Calculated properties

Formula & Symmetry & Functional & Density [g/cm³] & Energy above competing phases [meV/atom] & Cohesive energy [eV/atom] \\
\hline
Eu2SF2 & P-3m1 & r2SCAN+rVV10 & 6.33 & 20 & 5.39 \\
ScInSe2 & R-3m & r2SCAN+rVV10 & 5.27 & 36 & 4.43 \\